Calculated properties

crystal & symmetry & system & method & remark & result \\
\hline
adsorbed atomic C on Si-terminated IrSi(011) (cell with b < a < c) & - & - & rev-vdW-DF2 & - & shortest C-Si distance (adsorbate C, surface Si) 1.85 Å; shortest C-Ir distance (adsorbate C, surface Ir) 2.17 Å \\
Re at the Σ19 (116)[1-10] symmetric tilt grain boundary in bcc Mo & - & one solute atom per 0.61 nm² & RPBE & only its sign in r2SCAN was checked against measurements & Rice-Wang strengthening energy per solute atom (positive = strengthening, negative = embrittling), solute left at its as-cleaved site 0.59 eV \\
indium gallium zinc oxide & P2/m, No. 10 & N in an interstitial position, Ga and Zn ordered in rows, charge 0, C1 but nearly Cs symmetry, local vibrational mode: the highest of 2, mainly a stretch of O-N & r2SCAN & its lab check passed, but had no case like this & vibrational frequency in the harmonic approximation 1165 cm^-1; ν̃_harm (¹⁴N → ¹⁵N at the defect's N) 1145 cm^-1; harmonic wavenumber after ¹⁶O → ¹⁸O isotopic substitution of one oxygen atom 1.35 Å from the defect's nitrogen 1134 cm^-1 \\
EtSH adsorbed on amorphous HfO2 with 6.7 F per nm² & - & molecularly adsorbed at 0.84 per nm² & ωB97M-V//r²SCAN+rVV10 & not checked against measurements; one small patch, and a learned potential made the glass; the surface is metastable, as it has a lower form & E$_{slab}$+ads − E$_{slab}$ − E$_{ads}$,free -1.12 eV \\
the gas-phase reaction Si(NMe2)2 → Si(NMe2) + NMe2 & - & - & a collision-limit estimate on ωB97M-V//PBE0-D3(BJ) & not checked against measurements & log₁₀ of the upper-bound high-pressure-limit rate coefficient in s⁻¹ at 200 °C -19.2; log₁₀ of the upper-bound high-pressure-limit rate coefficient in s⁻¹ at 300 °C -12.4; log₁₀ of the upper-bound high-pressure-limit rate coefficient in s⁻¹ at 400 °C -7.7 \\
conversion of adsorbed CH$_3$NC(CH$_3$)O and adsorbed oxygen into adsorbed CH$_3$C(O)NCH$_2$ and adsorbed OH on Ru(0001) & - & - & optB88-vdW//rev-vdW-DF2 & the same calculation in rev-vdW-DF2 missed its lab check & ΔE‡ from the separately adsorbed reactants 1.51 eV \\
NiSi & Pnma & off-center B on Ni's site & r2SCAN & not checked against measurements & formation energy relative to the most stable B site in the extreme Ni-rich limit, where a native defect has zero formation energy 2.96 eV; formation energy relative to the most stable B site in the extreme Si-rich limit, where a native defect has zero formation energy 0.00 eV; E$_f$ − E$_f$,min for B sites at mid-range chemical potentials 0.85 eV \\
β-Ga$_2$O$_3$:Zr (C2/m, [Zr] = 6.3×10²⁰ cm⁻³, on 1.67% of Ga sites) & - & charge-neutral periodic doping, site bonded to 6 oxygen atoms, cell fixed to the undoped r2SCAN lattice, no spin-orbit interaction & LAK on r²SCAN geometries & the same calculation in HSE06 missed its lab check & increase in the optical gap ΔE$_g$,opt (undoped host, rigid bands, equal electron density) 0.828 eV; optical mass for the same number of electrons added to the frozen bands of the undoped host 0.393 mₑ; unscreened ħω_p (undoped host, rigid bands, same electron concentration) 1.49 eV \\
Si–O bond cleavage in Si(OH)$_3$-OSi(OH)F$_2$ (a cluster model of SiO$_2$) by OH⁻ in aqueous solution & - & with 3 extra explicit water molecules and 1 M etchant, via an associative route & LC-ωPBE-D3(BJ)/SMD//B3LYP-D4 & this method missed its lab check & ΔG(separated reactants → reactant complex) at 25 °C -44.2 kJ mol⁻¹; first transition-state Gibbs energy referenced to infinitely separated reactants (silicon–oxygen bond formation and 2 hydrogen transfers, 25 °C) 20.4 kJ mol⁻¹; G(adduct intermediate) − G(separated reactants) at 25 °C -17.6 kJ mol⁻¹; ΔG of TS2 vs. separated reactants (Si–O cleavage, 25 °C) 6.7 kJ mol⁻¹; ΔG of the product complex vs. separated reactants (25 °C) -37.0 kJ mol⁻¹ \\
Si-N bond-breaking reaction in wet etching of silicon nitride by aqueous F⁻ (cluster model Si(OH)$_3$-NHSiH$_3$) & - & 1 further explicit water, etchant at 1 mol/L, associative path & r²SCAN-D4/SMD//B3LYP-D4 & this method missed its lab check; with so few waters the separated reactants lie too high, so the etchant seems too reactive; ωB97M-V's Si-N barriers are far below those from measured etch rates & effective activation Gibbs energy at 25 °C (maximum rise above the lowest preceding minimum, reactants included) 46.4 kJ mol⁻¹; log10 of the per-bond transition state theory rate in s⁻¹ at 25 °C in 1 M etchant 4.7 \\
amorphous SiO2 with 4.1 OH per nm² & - & bis(acetylacetonato)dicarbonylruthenium adsorbed on a full inhibitor layer of acetic acid (bound by AcOH + OH* → C2H3O2* + H2O; 3.4 per nm²), 1.45 nm² cell & transition-state theory on HSE06-D3(BJ)//r²SCAN+rVV10 & not checked against measurements; crowded by its periodic images; one patch of a glass that a learned potential made; the slab has a lower form; with estimated vibrations & Arrhenius activation energy of molecular desorption at 250 °C 0.95 eV; decadic logarithm of the molecular desorption rate constant in s⁻¹ at 150 °C 7.4; decadic logarithm of the molecular desorption rate constant in s⁻¹ at 250 °C 9.6; decadic logarithm of the molecular desorption rate constant in s⁻¹ at 350 °C 11.0 \\
product complex of the gas-phase reaction Hf(N(CH3)2)3Cp + Si(OH)(NH2)3 → Hf(OSi(NH2)3)(N(CH3)2)2Cp + HN(CH3)2 & - & singlet; second reactant: a molecular model of a silanol on nitride; surface modeled: silicon nitride & ωB97M-V//ωB97X-D3(BJ) & not checked against measurements & ΔH_298 with respect to the isolated reactants -150.8 kJ mol⁻¹ \\
one arsenic atom incorporated in MnP-type RhSi at the silicon lattice site 4.2 Å below the (011) surface terminated by silicon & - & shortest axis b, longest axis c & BEEF-vdW on rescaled rev-vdW-DF2 geometries & the same calculation in rev-vdW-DF2 missed its lab check on pure metals & reaction energy of As-for-Si substitution by AsH$_3$ gas, with 3/2 H$_2$(g) and solid Si as by-products 0.04 eV \\
CO2 adsorbed on Si-terminated tetragonal WSi2(112) & - & - & detailed balance with unit sticking on rev-vdW-DF2 & this method missed its lab check on binding energies & log10 of the desorption rate constant in s⁻¹ at 200 °C 6.4; log10 of the desorption rate constant in s⁻¹ at 300 °C 8.2; log10 of the desorption rate constant in s⁻¹ at 400 °C 9.4 \\
Mo3Al & Pm-3n & interstitial O, under 1 bar each of H2O and H2, if no compound forms & r2SCAN & not checked against measurements & log₁₀ solubility of O (O/host atomic ratio) at 100 °C -32.3; log₁₀ solubility of O (O/host atomic ratio) at 400 °C -18.6; log₁₀ solubility of O (O/host atomic ratio) at 800 °C -12.0 \\
SiF$_2$I$_2$ on Ni-terminated δ-Ni$_2$Si(100), axes b < a < c & - & - & rev-vdW-DF2 & this method missed its lab check on binding energies & harmonic Gibbs free energy of adsorption at 10 Pa and 200 °C -0.10 eV; harmonic Gibbs free energy of adsorption at 10 Pa and 300 °C 0.17 eV; harmonic Gibbs free energy of adsorption at 10 Pa and 400 °C 0.43 eV \\
amorphous In-Zn mixed oxide with a molar In-to-Zn ratio of 1:1 & - & In atom (bonded to 6 O; 2.62 Å from the defect) at interstitial H (charge -1; as a hydroxyl; nearest metals Zn at 2.3 Å, In at 2.5 Å, In at 2.6 Å, In at 2.8 Å and In at 2.8 Å) & HSE06 on r²SCAN geometries & such values missed their lab check, which had only other elements; a learned potential made the glass; metals trap two of the electrons, and in HSE06 such forms are almost never as stable as charge +1; includes a lasting rearrangement of the glass & ¹¹⁵In C_Q -205 MHz \\
outward diffusion of C at the Ru/Si-terminated CsCl-type RuSi(110) surface & - & 1.4 C/nm², most stable site at 2.15–4.3 Å depth → most stable site at depth ≤ 2.15 Å & rev-vdW-DF2 & not checked against measurements & effective barrier for the overall process, ZPE not included 1.90 eV; ZPE correction to the activation energy -0.03 eV; attempt frequency at 300 °C 8.4e+12 s⁻¹ \\
fluorinated ZnO(10$\bar{1}$0) in the wurtzite structure, 11.9×10¹⁴ F/cm² & - & reaction Zn* + 2 F* + 2 CO(g) → Zn vacancy + ZnF2(CO)2(g) at a top Zn atom (originally bonded to 4 F and 1 O), 1.34 nm^2 surface supercell & ωB97M-V//r²SCAN+rVV10 & not checked against measurements; the surface is metastable, as it has a lower form & ΔE$_{rxn}$ per atom removed (overall reaction) 2.32 eV \\
gas-phase reaction Se(OMe)2 → SeH(OMe) + HCHO & - & - & transition-state theory on ωB97M(2)//PBE0-D3(BJ) & not checked against measurements & log10 of the HPL rate constant k∞ in s⁻¹ at 200 °C -9.3; log10 of the HPL rate constant k∞ in s⁻¹ at 300 °C -5.4; log10 of the HPL rate constant k∞ in s⁻¹ at 400 °C -2.6 \\
gaseous ethanethiol (EtSH) & - & C atom (bonded to 2 H, C and S), free molecule & r²SCAN on r²SCAN+rVV10 geometries & - & ground-state Bader charge of C -0.09 e; Bader charge of C with the core hole (hole charge included) -1.10 e \\
transition state of the gas-phase reaction Hf(N(CH3)2)3Cp + SiH(NH2)3 → HfH(N(CH3)2)2Cp + Si(NH2)3(N(CH3)2) & - & singlet path, step 1 of 2; second reactant: a molecular model of a hydride on nitride; surface modeled: silicon nitride & ωB97X-D3(BJ) & - & length of the Hf–N bond that is cleaved in the reaction 2.14 Å; Hf–N Mayer BO (bond cleaved in the reaction) 0.72; length of the Si–H bond that is cleaved in the reaction 1.49 Å; Si–H Mayer BO (bond cleaved in the reaction) 0.76; Hf–H separation for the bond created by the reaction 2.24 Å; Mayer bond order for the hafnium–hydrogen bond established in the course of the reaction 0.17 \\
Al$_2$SiO$_5$ in non-crystalline form & - & reaction Si-O + NH3 → Si-NH2 + H-O of one molecule with one Si-O bond, for one 1.57 Å Si–O bond chosen for a low-energy transition state, attacked Si bonded to 4 O, leaving O bonded to 1 Si and 1 Al with a bond angle of 147° & r²SCAN+rVV10 & a learned potential made the glass; other bonds change too & zero-point energy correction to the pre-reaction complex energy (relative to the free gas and the empty glass) 0.16 eV \\
polar orthorhombic ZrO$_2$ (Pca2₁) with N on 3.12% of anion sites, charge-compensated by vacancies on 1.56% of O sites & - & monodomain (111) film under 0% biaxial epitaxial strain, Zr$_{32}$O$_{61}$N$_2$ cell, long axis along 1, polarization (relative to fluorite) along 3 & r²SCAN+rVV10 & not checked against measurements & elastic constant C$_{44}$ 82 GPa; elastic constant C$_{55}$ 84 GPa; elastic constant C$_{66}$ 115 GPa \\